Computed values

Task: estimate the r2SCAN+rVV10 result for R-3m Bi(01-12) grown on Pnma TlF3(010) (remark: this method failed a lab check: work of separation).
Answer: work of separation 0.890 J/m²

Q: What does r2SCAN+rVV10 give for Pca21 ZrO2(100) grown on Fm-3m BaTe(100)?
A: The work of separation is 0.785 J/m², the shortest interatomic distance across the interface is 2.81 angstrom and the dipole-induced potential shift at the interface is 0.972 eV.

Q: What does r2SCAN+rVV10 give for Fm-3m Cu(111) grown on Fm-3m Cs2ZrCl6(111) (remark: this method failed a lab check: work of separation)?
A: The work of separation is 0.329 J/m².

Q: What does r2SCAN+rVV10 give for Pnma Co2Si(001) grown on Fm-3m SrO(100) (remark: this method failed a lab check: work of separation)?
A: The work of separation is 1.41 J/m².

Task: estimate the r2SCAN+rVV10 result for Re(0001) on NbN(110) (rock salt structure).
Answer: work of separation 4.34 J/m², interfacial work of adhesion (bounded above by 2γ of the metal) 4.34 J/m², Young contact angle θY 69.2 degrees and film–substrate separation 1.82 angstrom

Q: What does r2SCAN+rVV10 give for Fm-3m Li2S(111) grown on R3c Ag3AsSe3(11-20)?
A: The work of separation is 0.459 J/m², the shortest interatomic distance across the interface is 2.43 angstrom and the dipole-induced potential shift at the interface is -1.39 eV.

Task: estimate the r2SCAN+rVV10 result for Fm-3m Pt(111) grown on Pm-3m ZrRh3(111).
Answer: work of separation 5.04 J/m², shortest interatomic distance across the interface 2.73 angstrom and junction contact potential 1.34 eV

Q: What does r2SCAN+rVV10 give for Fm-3m Pt(110) grown on P6222 NbSi2(10-10), lattice match 2?
A: The work of separation is 6.21 J/m², the shortest interatomic distance across the interface is 2.41 angstrom and the junction contact potential is 0.687 eV.

Q: What does r2SCAN+rVV10 give for F-43m SiGe(110) grown on R-3 CaSnO3(10-14)?
A: The work of separation is 1.90 J/m², the shortest interatomic distance across the interface is 1.64 angstrom and the dipole-induced potential shift at the interface is 1.11 eV.

Q: What does r2SCAN+rVV10 give for Pnma NaMgF3(101) on Pm-3m KMgF3(100)?
A: The work of separation is 1.37 J/m², the shortest interatomic distance across the interface is 1.99 angstrom and the dipole-induced potential shift at the interface is 1.59 eV.

Task: estimate the r2SCAN+rVV10 result for Fm-3m SrTe(100) grown on Cmce Ta3I7(001).
Answer: work of separation 0.192 J/m², shortest interatomic distance across the interface 3.42 angstrom and dipole-induced potential shift at the interface 0.00759 eV

Q: What does r2SCAN+rVV10 give for a Ni(111) coating on LiTaO3(10−10) (remark: this method failed a lab check: a work of adhesion's change between two substrates)?
A: The work of separation is 1.36 J/m², the interfacial work of adhesion (bounded above by 2γ of the metal) is 1.36 J/m² and the Young contact angle θY is 117 degrees.